Calculated properties

orthorhombic RhCu5(100) surface [Cmmm], 3.7 Å thick film by HISS -> calculated E_gap 0.00 eV
LaNiGa3 [I-4m2], (100) surface, 4.2 Å film by GGA-PBEsol -> calculated E_gap 0.00 eV
Ta5Nb2Ni6, (10-11) thin film, ≈8-Å-thick layer with the outermost Nb substituted by Mo, indices in the ordered crystal's lattice basis by LDA -> calculated E_gap 0.00 eV
Au2Cu, (001) thin film, roughly 11 Å in thickness, outermost Au sites occupied by Pd by HISS -> calculated E_gap 0.00 eV
Fe2Co3Ni2 [R3m] by optPBE-vdW -> calculated E_gap 0.00 eV
AuCu3-type YTl3(111) surface, 5.4 Å thick film by LDA -> calculated E_gap 0.00 eV [expt.: bulk YTl3 (L1_2, Pm-3m): band gap 0 eV (a metal, no gap)]
rhombohedral SrIrZnSn [R3m] by HSE06 -> calculated E_gap 0.00 eV
cubic Sc2CrH6(111) surface [Fm-3m], 7.5 Å thick film by HSE06 -> calculated E_gap 1.66 eV
orthorhombic RbKC2(010) surface [Pnma], 11.4 Å thick film by HISS -> calculated E_gap 4.09 eV
La2OSe2 [Cmc21], (110) surface, 8.0 Å film by HISS -> calculated E_gap 3.22 eV
tetragonal Ti6Mo3WRh2 [I4mm] by GGA-PBEsol -> calculated E_gap 0.00 eV
cubic MgRh2Al [Fm-3m] by r²SCAN+D3(BJ)-ATM+SOC -> calculated E_gap 0.00 eV